Simulation summary

When wurtzite-type Al0.75Sc0.25N with gadolinium substituted on 2.08% of the cation sites (fully relaxed, single Al35Sc12GdN48 SQS, single domain) is calculated with DFT (LDA) (remark: the same calculation in r2SCAN+rVV10 missed its lab check), the d33 piezoelectric coefficient is 19.1 pm/V, the d31 piezoelectric coefficient is -7.1 pm/V, the d15 piezoelectric coefficient is -3.3 pm/V and the substrate-clamped piezoelectric response d33,f along c is 10.67 pm/V. We ran PBEsol ΔSCF on r2SCAN+rVV10 geometries on a C atom (in a molecule with no bond to the surface; bonded to 3 H and C; C-C 1.51 Å; one of 3 alike) of intact adsorbed Hf(NEtMe)4 on α-cristobalite SiO2(101) with 4.9 single silanols per nm² (coverage 0.61 per nm²) (remark: not checked against measurements; at best metastable, as a reacted form is lower) and found that its C 1s XPS chemical shift with respect to C bonded to 3 H and one C in gaseous tetrakis(ethylmethylamido)hafnium is -0.30 eV. When the aqueous-phase reaction of Ga(OH)2(OGa(OH)2(H2O))(H2O) with HBr to give GaBr(OH)2(H2O) and Ga(OH)3(H2O) (undissociated solutes at 1 mol L⁻¹ in pure water, no explicit solvent molecules) is calculated with DLPNO-CCSD(T)/CBS//B3LYP-D4 plus ωB97M-V/SMD solvation (remark: checked against only a few measurements), the free-energy change ΔG from reactants to products at 25 °C is -36.8 kJ mol⁻¹. We ran DFT-PBEsol on wurtzite-type AlN with gadolinium substituted on 16.7% of the cation sites (fully relaxed, single Al40Gd8N48 SQS, single domain) (remark: not checked against measurements) and found that its elastic tensor component C11 is 293 GPa, its elastic tensor component C12 is 132 GPa, its elastic tensor component C13 is 114 GPa, its elastic tensor component C33 is 276 GPa and its elastic tensor component C44 is 85 GPa. When the reaction AlMe3 → AlMe2* + Me* (AlMe3 = trimethylaluminium) at a full inhibitor layer of aniline (bound by aniline + OH* → C6H6N* + H2O; 4.5 per nm²), less one molecule per cell, on amorphous Al2O3 with 7.2 OH per nm² (1.11 nm² cell) is calculated with optB88-vdW//r2SCAN+rVV10 (remark: not checked against measurements; one patch of a glass that a learned potential made; the slab has a lower form), the transition-state energy relative to the separated reactants is -0.61 eV, the Ea from the adsorbed state is 0.47 eV, the inhibitor-induced shift in transition-state energy (inhibited minus uninhibited surface, each at its best site) is 0.57 eV and the reaction energy from the separated reactants to the adsorbed products is -1.26 eV. When the model's 7 O atoms bonded to two W and one Hf in the orthorhombic Hf0.5Zr0.5O2 in a stack of orthorhombic Hf0.5Zr0.5O2 sandwiched between W(001) electrodes with 6.0 additional O atoms/nm² is calculated with PBEsol on r2SCAN geometries (remark: atoms' shifts narrowly missed their lab check; one small model of the interface; the stack has a lower, rebuilt form; the shift's zero is unsure by a few tenths of an eV), the mean initial-state O 1s binding-energy shift (relative to the mean line 3 to 5.5 Å from the metal in the orthorhombic Hf0.5Zr0.5O2) is 0.25 eV, the lowest initial-state O 1s binding-energy shift (relative to the mean line 3 to 5.5 Å from the metal in the orthorhombic Hf0.5Zr0.5O2) is 0.12 eV and the highest initial-state O 1s binding-energy shift (relative to the mean line 3 to 5.5 Å from the metal in the orthorhombic Hf0.5Zr0.5O2) is 0.37 eV. When V_O in amorphous In-Ga-Zn-O (In:Ga:Zn = 4:1:1 at. ratio) (model 5 (174 atoms/cell), Fermi level at EC, reservoir ½O2) is calculated with DFT-r2SCAN (remark: a learned potential made the glass; not checked against measurements; corrected for the glass's own relaxation), the formation energy E^f[X^q] of the lowest-energy site, q = +2 is 1.39 eV. We ran r2SCAN+rVV10 on the reaction O-H* + Ru(EtCp)(dmpd) → O-Ru(dmpd)* + EtCpH (Ru(EtCp)(dmpd) = (2,4-dimethylpentadienyl)(ethylcyclopentadienyl)ruthenium) on Cu2O(100) slab with 5.6 bridge-bonded OH per nm² (native Cu oxide model) (in-plane cell area 1.43 nm²) (remark: this method missed its lab check on barriers; a higher saddle may lie on the way; crowded by its periodic images) and found that its Ea from the adsorbed state is 1.82 eV. When fcc palladium hydride (r²SCAN geometry) is calculated with DFT-HSE06 (remark: the lattice has imaginary phonons at 295 K in one or more functionals), the average carrier speed at the Fermi level is 10.4 ×10⁵ m/s. When one Co atom on free-standing monolayer 1H-NbS2 with one S vacancy in the upper face (at the transition state for passing through) is calculated with rev-vdW-DF2, the energy penalty for distorting the sheet is 1.84 eV. We ran r2SCAN + spin-orbit coupling + Boltzmann transport with a constant relaxation time on tetragonal RhIn3 [P4_2/mnm, no. 136] (r²SCAN geometry) (remark: the same calculation in r2SCAN missed its lab check on Hall coefficients for a constant mean free path; a component's sign depends on the scattering that is assumed) and found that its weak-field ordinary Hall coefficient at 295 K with the magnetic field along the a axis is -4.27 ×10⁻¹⁰ m³/C, its initial slope dρ_H/dB of the ordinary Hall resistivity at 295 K for B ∥ c (negative if electron-like) is -21.9 ×10⁻¹⁰ m³/C and its ordinary RH at 295 K (low-field limit, directional average, negative if electron-like) is -10.2 ×10⁻¹⁰ m³/C. When H interstitial in amorphous In2O3 (structure 7, 180 atoms per cell) is calculated with HISS + transition-state theory with r2SCAN prefactors (remark: a learned potential made the glass; the activation energy is too high, to judge by measurements), the lg(D / cm² s⁻¹) at 100 °C for q = +1 is -18.2, the lg(D / cm² s⁻¹) at 200 °C for q = +1 is -14.7, the lg(D / cm² s⁻¹) at 300 °C for q = +1 is -12.4 and the lg(D / cm² s⁻¹) at 400 °C for q = +1 is -10.8.